When plasma-free ALD of Ru metal on Ru(10-11) with the ethyl complex CpRu(CO)2(C2H5) and N2H4 (doses: 10 Pa for 2 s then 100 Pa for 10 s, with 5 s purges) is calculated with a mean-field microkinetic model on optB88-vdW//rev-vdW-DF2 (worse than guessing on published processes) (remark: this model missed its lab check; the model has no sink for the precursor's carbon, so any that stays limits growth; no growth of Ru, with solid C favoured; that may be false, as this functional puts deposition too far uphill), the net Ru GPC at 100 °C is 0.00 atoms/nm², the net Ru GPC at 200 °C is 0.00 atoms/nm² and the net Ru GPC at 300 °C is 0.00 atoms/nm².